When the H-elimination step cyclo[CCH(O)CH2CH2CCHCH2CH]* → cyclo[CCH(O)CH2CH2CCHCHCH]* + H* on an Rh(211) slab is calculated with harmonic transition-state theory on optB88-vdW//rev-vdW-DF2 (remark: the same calculation in rev-vdW-DF2 missed its lab check on barriers), the log10 of the forward rate constant in s⁻¹ (200 °C) is 8.1, the log10 of the forward rate constant in s⁻¹ (300 °C) is 9.0, the log10 of the forward rate constant in s⁻¹ (400 °C) is 9.6 and the log10 of the backward rate constant in s⁻¹ (300 °C, per site at unit coverages) is 2.5.

We ran harmonic transition-state theory on optB88-vdW//rev-vdW-DF2 on the reaction CH2C* + O* → CHC* + OH* on Ru(10-11) (remark: the same calculation in rev-vdW-DF2 missed its lab check on barriers) and found that its log10 of the forward rate constant in s⁻¹ (200 °C, per site at unit coverages) is 0.2, its log10 of the forward rate constant in s⁻¹ (300 °C, per site at unit coverages) is 2.4, its log10 of the forward rate constant in s⁻¹ (400 °C, per site at unit coverages) is 4.0 and its log10 of the backward rate constant in s⁻¹ (300 °C, per site at unit coverages) is 5.0.

When the reaction AlBr* + H* → Al* + HBr* on W(110) is calculated with harmonic transition-state theory on optB88-vdW//rev-vdW-DF2 (remark: the same calculation in rev-vdW-DF2 missed its lab check on barriers; probably too high; no saddle, and the path may rise further), the log10 of the forward rate constant in s⁻¹ (200 °C, per site at unit coverages) is -9.4, the log10 of the forward rate constant in s⁻¹ (300 °C, per site at unit coverages) is -5.2, the log10 of the forward rate constant in s⁻¹ (400 °C, per site at unit coverages) is -2.2 and the log10 of the backward rate constant in s⁻¹ (300 °C, per site at unit coverages) is 13.1.

When Co(PF2)* → Co* + PF2* on the Al/Co-terminated (110) surface of CoAl is calculated with harmonic transition-state theory on RPBE//rev-vdW-DF2, the log10 of the forward rate constant in s⁻¹ (200 °C) is 11.8, the log10 of the forward rate constant in s⁻¹ (300 °C) is 11.9 and the log10 of the forward rate constant in s⁻¹ (400 °C) is 12.0.